First-principles data

At the DFT (r2SCAN) level, MgMn2Ir4Zn (P4/mmm) shows a ΔHf of -0.4 eV per atom.
At the DFT-PBE level, quaternary Heusler FeCoRuSi shows a ΔHf of -0.3 eV per atom.
At the r2SCAN+U level, SrFeGe2O6 (C2/c) shows a ΔHf of -2.2 eV per atom.
At the DFT-PBE level, Cu2Ta3S6 (Cm) shows a ΔHf of -0.9 eV per atom.
According to DFT (r2SCAN), Rb2PbPdF6 (Fm-3m) has a ΔHf of -2.4 eV per atom.
According to hybrid DFT (HSE06), Ba3Tm2O6 (R-3c) has a ΔHf of -3.1 eV per atom.
According to r2SCAN+U, Na4FeO5 (P4/n) has a ΔHf of -1.4 eV per atom.
According to DFT (r2SCAN), TlAgO2 (R-3m) has a ΔHf of -0.6 eV per atom.